Simulation summary

With GGA-PBEsol, we obtain for neutral interstitial Cu in hexagonal BeY3CrS7 (beryllium yttrium chromium sulfide) in P63 (24-atom cell, from the pure elements) (remark: not the ground state) a formation enthalpy of 0.53 eV.
Calculations on a neutral missing Ag atom (site 4 of 5) in monoclinic Ni-Ag-Cu-Sn compound NiAg5Cu6Sn4 in Pm (32-atom cell, from the pure elements) with r2SCAN meta-GGA (remark: doubtful: it includes the strain energy of another functional's geometry) yield a formation enthalpy of 0.04 eV.
With GGA-PBEsol, we obtain for neutral interstitial C in cubic Mg-Bi compound Mg4Bi3 in I-43d (28-atom cell, Bi-rich) a formation enthalpy of 2.53 eV.
With r²SCAN+D3(BJ)-ATM, we obtain for a neutral missing P atom (site 4 of 4) in rhombohedral ordered In0.2Al0.8P0.8Sb0.2 in R3m (40-atom cell, from the pure elements) (remark: doubtful) a formation enthalpy of 4.00 eV.